Calculated properties

crystal & symmetry & theory & calculated electronic band gap [eV] \\
\hline
C5H5ClCuN2O3 & C2/c & HSE06 & 3.4 \\
Sr2Zn3Al5 & P-4m2 & r2SCAN & 0.0 \\
(NH$_4$)$_2$CrF$_6$ & P$\bar{3}$m1 & HSE06 & 3.2 \\
rubidium dimolybdate & P$\bar{1}$ & HSE06 & 4.9 \\
PbSe3 & Pnma & HSE06 & 0.3 \\
TiVO$_4$ & C2/m & GW (G₀W₀@r2SCAN) & 1.6 \\
PbSn$_3$Te$_4$ & Cmmm & HSE06 & 0.2 \\
NiPt$_3$ & P4/mmm & HSE06 & 0.0 \\